Calculations on ZnK4P2 in R-3m (+1.5% [0001]/[1-100] shear strain) with PBE yield a computed Eg^dir of 1.015 eV.

Calculations on Zn5CdO6 in P3m1 ((0001) biaxial strain, ε = -1%) with PBE+D3 yield a computed Eg^dir of 0.279 eV.

With PBE, we obtain for Hf2SrBaO6 in R3m (with the lattice vectors of BaSrTi2O6) a computed Eg^dir of 3.831 eV.

Calculations on Al4GaBN6 in P3m1 with HSE06 yield a computed Eg^dir of 4.794 eV.